Computed values

GaAl5As2P4 [Cm] was studied in r2SCAN (remark: doubtful: it includes the strain energy of another functional's geometry), where its enthalpy of mixing ΔH_mix from the C2/m end members GaAl5As6 and GaAl5P6 equals 6.383 meV atom⁻¹.